Formula & Symmetry & System & Theory & Remark & ⁹¹Zr Fermi contact term A_iso [MHz] \\
\hline
monoclinic zirconium(IV) oxide & P21/c, No. 14 & chlorine at the oxygen position next to calcium at the zirconium position, charge -2, spin 1/2, on the O site with 3 Zr at a mean 2.09 Å, about C1 symmetry, nucleus: Zr with 7 O at 2.07 to 2.29 Å, 3.11 Å from the atom with the most spin & PBEsol on HSE06 geometries & hardly checked against measurements for such a metal; much of the isotropic part may be the PAW potential's error; the isotropic part is numerically unsure by about 3 MHz; the orbital term is left out, and may be large; the isotropic part lacks core polarization & 24.9 \\
ordered Hf0.5Zr0.5O2 & Pc, No. 7 & oxygen-site vacancy next to strontium at the hafnium position, polar orthorhombic phase, Hf and Zr in alternate (001) planes, charge -1, spin 1/2, on the O site with 2 Hf and 1 Zr at a mean 2.11 Å, about C1 symmetry, nucleus: Zr with 7 O at 2.04 to 2.27 Å, 3.53 Å from the atom with the most spin & HSE06 hybrid DFT & the isotropic part is numerically unsure by about 3 MHz; the isotropic part lacks core polarization & -15.0 \\